compound  symmetry  case  theory  result
GeBi₂Te₄  R3̄m  two-dimensional crystal, 1 layer  r²SCAN+rVV10  conduction band minimum below the vacuum level 4.1 eV
Sc3AlN4  P2/c  -  r²SCAN  theoretical density 4.221 g/cm3; mean nearest-neighbour distance 2.163 Å; lattice constant a 5.388 Å; b 6.248 Å; lattice parameter c 5.397 Å; angle between the a and c axes of the conventional cell 109.3 °
N-phase sodium niobate  -  fluorine dopant on an oxygen site, 1 in 18  PBE  substitutional energy -0.6 eV
HfTiGe2Si2  C2  (100) surface, 4.4 Å film  PBE  mean nearest-neighbour distance 2.555 Å; geometric slab thickness excluding atomic radii 3.031 Å; minimum nearest-neighbour distance 2.502 Å